First-principles data

When a self-supporting film (orientation (111), thickness 0.23 nm) of Pt (platinum) in Fm-3m (1 atomic layer) is calculated with RPBE on rescaled PBEsol geometries (remark: not checked against measurements), the excess energy with respect to bulk at 0 K is 1.034 eV atom⁻¹ and the excess energy per unit nominal surface area at 0 K is 1.20 J m⁻². When Ga on Si's site in zinc-blende SiGe in F-43m (an ordered alloy, charge -1, atom: Si with 4 Ge at 2.39 to 2.41 Å, 3.9 Å from the defect) is calculated with r²SCAN ΔSCF (remark: such values missed their lab check; one k-point can split like atoms by about 0.3 eV; the frozen core may make Si's shifts 10 to 20% too large), the change in silicon 2p binding energy from its perfect-crystal value is -0.30 eV, the Si 2p initial-state CLS vs. defect-free bulk is -0.30 eV and the core-hole screening component of the silicon 2p XPS chemical shift vs. the defect-free crystal is 0.00 eV. When Re_C in C (carbon) in Fd-3m (in its lowest form at each charge) is calculated with DD-r²SCAN, the minimum principal component of the elastic dipole tensor for q = 0 (positive = expansive) is 40.4 eV, the second-largest principal component of the elastic dipole tensor for charge state 0 (positive if the defect expands the lattice) is 40.4 eV and the maximum eigenvalue of the elastic dipole tensor Pij for q = 0 (positive = expansive) is 47.0 eV. When interstitial oxygen just below the aluminum-terminated (100) surface of RuAl (1.4 O atoms/nm², most stable site 2.15 to 4.3 Å deep) is calculated with BEEF-vdW on rescaled rev-vdW-DF2 geometries (remark: the same calculation in rev-vdW-DF2 missed its lab check on pure metals), the reaction energy for H2O(g) → O(absorbed) + H2(g) (negative if exothermic) is 1.75 eV and the energy difference ΔE with respect to O at the surface adsorption site is 2.98 eV. When Al_Mo in 2H-molybdenum diselenide is calculated with r²SCAN+rVV10 with HSE06 band edges (remark: the carriers may be the host's own; such peaks were too low in GaN; this method missed its lab check on levels), the photoluminescence peak energy for radiative recombination of a conduction-band electron with the defect in charge state 0 is 0.83 eV. We ran ωB97M-V//ωB97X-D3(BJ) on gaseous RhCp(C2H4)(CO) (name: carbonyl(cyclopentadienyl)(ethylene)rhodium) and found that its C 2p AO contribution to the ionized MO (vertical ionization) is 66 %, its Rh 4d AO contribution to the ionized MO (vertical ionization) is 26 %, its O 2p AO contribution to the ionized MO (vertical ionization) is 5 % and its RMS radius of the orbital vacated by vertical ionization is 2.1 Å. When a surface Si atom (bonded to 3 Si, and to Cl of the adsorbate; 0.4 Å below the adsorbate-free surface's top heavy atom; one of 2 alike) beside intact adsorbed TaCl5 on bare Si(100) slab with p(2×2) dimer buckling (coverage 0.85 per nm²) is calculated with r²SCAN+rVV10 (remark: partly dissociated, with a bond stretched by over 18%; at best metastable, as a reacted form is lower), the shortest Si–Si bond length is 2.34 Å, the longest Si–Si bond length is 2.40 Å and the silicon–chlorine bond distance to the adsorbate is 2.29 Å. When interstitial H in ZrSiO4 in I41/amd (charge -1) is calculated with DFT-r2SCAN (remark: such values missed their lab check, which had only other elements), the initial-state Zr 3d core-level binding-energy shift relative to the perfect crystal, averaged over 2 atoms 2.8 Å from the defect center is -0.29 eV and the initial-state Zr 3d core-level binding-energy shift relative to the perfect crystal, averaged over 2 atoms 4.1 Å from the defect center is -0.52 eV. When the reaction MoO2(acac)2* → MoO2(CH3C(O)CC(CH3)O)(acac)* + H* on Mo(110) precovered with 11.4 Si per nm² (1.75 nm² cell, acac: acetylacetonate) is calculated with optB88-vdW//rev-vdW-DF2 (remark: the same calculation in rev-vdW-DF2 missed its lab check on clean surfaces' barriers; the barrier may be too high, as the path starts above the reactants' lowest state; it binds differently on the clean surface), the transition-state destabilization relative to the clean surface, both energies referenced to the gas (positive = less stable) is 3.84 eV. We ran RPBE//rev-vdW-DF2 on cyclo[CH(SiH2)CHCHCHCH] on Ni-terminated δ-Ni2Si(100) (axes b < a < c) (remark: the same calculation in rev-vdW-DF2 missed its lab check) and found that its E_form (ref. SiH4(g), CH4(g), H2(g)) is 5.16 eV. When the reaction SiBrCl2* → SiCl2* + Br* on Si-terminated TiSi(210) (axes b < c < a) is calculated with harmonic transition-state theory on r²SCAN+rVV10//rev-vdW-DF2 (remark: the same calculation in rev-vdW-DF2 missed its lab check on barriers), the log10 kf(200 °C) in s⁻¹ is 11.6, the log10 kf(300 °C) in s⁻¹ is 11.8, the log10 kf(400 °C) in s⁻¹ is 11.9 and the log₁₀(k_−1/s⁻¹), reverse step, per site with θ = 1 for each reacting adsorbate, T = 300 °C is 11.1. We ran HSE06 (relaxed in HSE06) + transition-state theory with r²SCAN prefactors on interstitial H in a-InGaZnO4 cooled at a rate of 3 K ps⁻¹ (168-atom sample no. 8) (remark: a learned potential made the glass; the activation energy is too high, to judge by measurements) and found that its log10 D (cm²/s) at 100 °C, q = +1 is -19.0, its log10 D (cm²/s) at 200 °C, q = +1 is -15.3, its log10 D (cm²/s) at 300 °C, q = +1 is -13.0 and its log10 D (cm²/s) at 400 °C, q = +1 is -11.3.